Q: What does PET-MAD-S 1.6 (machine-learned potential) give for HfSc2MgN4 (P2/m)?
A: The lowest optical phonon at the zone centre (negative if imaginary) is 142.2 cm⁻¹.

Q: What does optB86b-vdW give for Al4InP2As3 (I-4m2)?
A: The formation energy is -0.47 eV/atom.